Computed values

With DFT-r2SCAN, we obtain for an ordered alloy with S on 1 of 8 N sites in TiN in Fm-3m (neutral Ti8N7S cell of symmetry Fm-3m) a mean lattice constant a (of the host's cell) of 4.337 Å.